Formula & Case & Theory & Remark & Thermodynamic charge transition level ε(+3/+1) above the valence-band maximum of bixbyite In2O3 [eV] \\
\hline
an O vacancy with added H near the interface of amorphous Al2O3 on bixbyite In2O3(001) & 1.9 Å into the amorphous Al2O3 from interface 1 & DFT-r2SCAN & one site in one model; one charge is only metastable; the passivant doesn't stay bonded at the defect; includes a wider rearrangement of the stack; its depth differs with its charge; the same calculation in HSE06 missed its lab check & 2.90 \\